DFT results

Cu5O2(AsO4)2 (P-1) was studied in r2SCAN+U with independent particles and r2SCAN+U's gap, where absorption reaches 1 per μm (remark: by direct transitions alone, 0.24 eV above the indirect gap), where its absorption onset (α = 1 μm⁻¹) equals 1.88 eV. Within r2SCAN+U with independent particles and r2SCAN+U's gap, where absorption reaches 1 per μm, Mn3WO6 (R-3) (remark: by direct transitions alone, 0.24 eV above the indirect gap) is found to have an absorption onset (α = 1 μm⁻¹) of 2.10 eV. Within r2SCAN with independent particles and HSE06's gap, where absorption reaches 1 per μm, TaZn2N3 (Cmc21) (gap: HSE06, wavelength: 589, thickness: 500) (remark: by direct transitions alone, 0.20 eV above the indirect gap) is found to have an absorption onset (α = 1 μm⁻¹) of 3.82 eV. HP-bismuth(III) oxide (P31c) was studied in r2SCAN with independent particles and HSE06's gap, where absorption reaches 1 per μm, where its absorption onset (α = 1 μm⁻¹) equals 2.90 eV. TaAg3Te2Se2 (Cmm2) was studied in r2SCAN+rVV10 with independent particles and HSE06's gap, where absorption reaches 1 per μm (remark: by direct transitions alone, 0.54 eV above the indirect gap), where its absorption onset (α = 1 μm⁻¹) equals 2.51 eV. zinc metagermanate ilmenite was studied in r2SCAN with independent particles and HSE06's gap, where absorption reaches 1 per μm (remark: by direct transitions alone, 0.35 eV above the indirect gap), where its absorption onset (α = 1 μm⁻¹) equals 4.80 eV. Within r2SCAN with independent particles and HSE06's gap, where absorption reaches 1 per μm, BGGS (BaGa2GeS6) (P1) is found to have an absorption onset (α = 1 μm⁻¹) of 3.69 eV. MgCu2SiSeS3 (Cm) was studied in r2SCAN+rVV10 with independent particles and HSE06's gap, where absorption reaches 1 per μm, where its absorption onset (α = 1 μm⁻¹) equals 2.85 eV. Within r2SCAN with independent particles and r2SCANh's gap, where absorption reaches 1 per μm, Ti6Ba2O11N2 (Cm) (gap: own, wavelength: 589, thickness: 500) (remark: by direct transitions alone, 0.04 eV above the indirect gap) is found to have an absorption onset (α = 1 μm⁻¹) of 2.99 eV. AlSrSiN3 (Cc) (gap: HSE06, wavelength: 589, thickness: 500) was studied in r2SCAN with independent particles and HSE06's gap, where absorption reaches 1 per μm (remark: by direct transitions alone, 0.60 eV above the indirect gap), where its absorption onset (α = 1 μm⁻¹) equals 5.20 eV. Al2ScCON (R-3m) was studied in r2SCAN with independent particles and HSE06's gap, where absorption reaches 1 per μm (remark: by direct transitions alone, 1.65 eV above the indirect gap), where its absorption onset (α = 1 μm⁻¹) equals 2.76 eV. Within r2SCAN with independent particles and HSE06's gap, where absorption reaches 1 per μm, Al8GeO14 (Pmc21) (remark: 1.36 eV above the gap) is found to have an absorption onset (α = 1 μm⁻¹) of 5.23 eV.